Computed values

Within DFT (r2SCAN), Ta4Nb4Pb [Imm2] is found to have a density of 12.82 g/cm³, a mean distance to the nearest neighbour of 2.833 Å, a mean distance from Nb to its 14 nearest neighbours of 3.086 Å and a mean distance from Ta to its 14 nearest neighbours of 3.091 Å. Within DFT (r2SCAN), the (10-10) surface of NiGaF6 [R-3] (5.6 Å film) is found to have a largest spin moment on one atom of 2.079 μB. Within r2SCAN+SOC, the (001) surface of NbMo2 [I4/mmm] (9.5 Å film) is found to have a surface energy of 3.96 J/m2. Within r2SCAN+D3(BJ), a neutral Zr self-interstitial (Zr_i) in Hf3ZrS4Se4 [P2/m] (supercell of 24 atoms) is found to have a largest shift of a host atom of 0.090 Å. A neutral Ni vacancy (site 1 of 3) in Co5Pd4Ni3 [Cm] (36-atom cell, from the pure elements) was studied in MACE-MPA-0 (machine-learned potential), where its formation energy equals 1.58 eV. Within hybrid DFT (HSE06), the (100) face of C49 ZrSi2 (thickness t = 9.2 Å) is found to have a calculated band gap of 0.00 eV. In the lab, bulk ZrSi2 (Cmcm) shows a band gap of 0 eV (metallic, no gap). Ba2SrAg [R3m] was studied in PET-MAD-S 1.6 (machine-learned potential), where its bulk modulus equals 11 GPa. Within DFT (r2SCAN), Pb replacing Na (Pb_Na) in Na2MgH4Se2O10 [P-1] (1/4 substitution) is found to have a net spin moment of the cell of 1 μB and a largest spin moment on one atom of 0.412 μB. ZrTiNi4Te6 [Pm] was studied in rev-vdW-DF2, where its volume equals 23.0 Å³/atom. The (001) surface of PdAu2Sn2 [C2/c] (9.8 Å film) was studied in HISS, where its work function equals 4.59 eV. Ni substituting for Pt (4-fold site) in Sr2Pt3AgSn4 [P-4m2] (1 in 12) was studied in hybrid DFT (HSE06), where its density of states within about 0.4 eV of the Fermi level equals 0.376 states/eV per atom. Within SOGGA11, a neutral Ti-on-Ir antisite (Ti_Ir) in TiIr2In [P4/mmm] (supercell of 32 atoms) is found to have a density of states within about 0.4 eV of the Fermi level of 0.536 states/eV per atom. Within r2SCAN+D4, Bi substituting for S in orthorhombic SiS2 [Ibam] (1 in 32) is found to have a net spin moment of the cell of 1 μB and a largest spin moment on one atom of 0.554 μB. The (100) face of YPt2GaSi [P4/nmm] (thickness t = 6.2 Å) was studied in DFT (r2SCAN), where its work function equals 4.16 eV. The (100) face of ScAg8 [I4/mmm] (thickness t = 8.6 Å) was studied in HSEsol, where its calculated band gap equals 0.00 eV. Within DFT (r2SCAN), a neutral Na vacancy in NaIrPb2O6 [R3] (40-atom cell) is found to have a mean outward shift of the defect site's first shell of neighbours of 0.028 Å and a largest shift of a host atom of 0.286 Å.